DFT results

r2SCAN meta-GGA predicts that CaMnZnP (P4/nmm) has a volume per atom of 20.1 Å3/atom.
r2SCAN+rVV10 predicts that C12H8CoN4O2 (P2_1/c) has a single-crystal elastic constant C11 of 80.3 GPa, a single-crystal elastic constant C12 of 24.0 GPa, a single-crystal elastic constant C13 of 34.2 GPa, a single-crystal elastic constant C22 of 41.6 GPa, a single-crystal elastic constant C23 of 34.1 GPa and a single-crystal elastic constant C33 of 47.7 GPa.